Computed values

r²SCAN+rVV10 predicts that one Pd atom on a free-standing graphene membrane with an O-substituted one-ring nanopore (6 C atoms missing, 6 rim atoms replaced by O) (where it lands) (remark: this method missed its lab check) has a distance from the sheet's mid-plane of 2.09 Å.
r²SCAN predicts that a fluorine dopant on an oxygen site (F_O) in C-type Y2O3 (remark: this charge state isn't settled) has a nearest-neighbour distance dNN of F (neighbour: Y), charge 0 of 2.36 Å and an off-center displacement of F (charge state 0) of 0.05 Å.
r²SCAN+rVV10 predicts that a silicon dopant on an arsenic site (Si_As) in zinc-blende InAs has a Q_Bader(Si), q = -1 of -0.44 e.
PBE0-D3(BJ)/SMD//B3LYP-D4 gives aqueous Ga-O scission with the HF/H3O⁺ pair as the etchant (GaF2(H2O)-OGa(OH)2(H2O) cluster for Ga2O3) (3 further explicit waters, etchant at 1 mol/L, its parts already together, a path on which the metal first binds the new group) (remark: this method missed its lab check; includes the metal's uptake of water; the metal may hold too few waters; forms with a further bridge, which can be much lower, were left out) a Gibbs free energy of the reactant complex relative to the separated reactants at 25 °C of -29.7 kJ/mol, a Gibbs free energy of the first transition state (Ga-F bond formation and H transfer) relative to the separated reactants at 25 °C of -6.4 kJ/mol, a Gibbs free energy of the intermediate (bond intact, new non-water ligand on the metal) relative to the separated reactants at 25 °C of -44.8 kJ/mol, a ΔG‡(TS2) with respect to the separated reactants for Ga–O bond scission at 25 °C of -9.8 kJ/mol and a Gibbs free energy change from the separated reactants to the product complex at 25 °C of -33.2 kJ/mol.
HSE06-D3(BJ)//r²SCAN+rVV10 gives a neutral N atom on Si's site in SiC (4H polytype, (0001) face, H-covered) (0.98 nm² cell) (remark: includes a rearrangement of the surface; its k-points omit Γ, so the gap may be too wide; the dopant has lost some of that site's bonds) a calculated gap of the thin slab with its surface states (with N in the fifth atomic layer) of 1.82 eV, a highest occupied level of the slab (with N in the fifth atomic layer, relative to vacuum) of -5.55 eV and a lowest unoccupied level of the slab (with N in the fifth atomic layer, relative to vacuum) of -3.73 eV.
GGA-PBEsol predicts that an Al cluster of 5 atoms on θ-TaN(0001) with the next N layer fully replaced by NH (unreacted with the surface) (remark: the same calculation in r2SCAN+rVV10 missed its lab check; an idealized termination; the flat form isn't level) has an energy of the heaped or upright form less the flat-lying form of -2.16 eV.
harmonic transition-state theory on r²SCAN+rVV10//rev-vdW-DF2 predicts that SiN* → N* + Si* on the Si-terminated (10-12) surface of TaSi2 (remark: the same calculation in rev-vdW-DF2 missed its lab check on barriers) has a log10 k_fwd (s⁻¹) at 200 °C of 1.6, a log10 k_fwd (s⁻¹) at 300 °C of 3.5 and a log10 k_fwd (s⁻¹) at 400 °C of 4.9.
rev-vdW-DF2 predicts that atomic Cl adsorbed on Al-terminated θ-CuAl2(001) precovered with 4.1 CH3 per nm² (1.46 nm² cell) (remark: the surface itself rearranges) has a shortest adsorbate-to-substrate Cl–Al bond distance of 2.37 Å.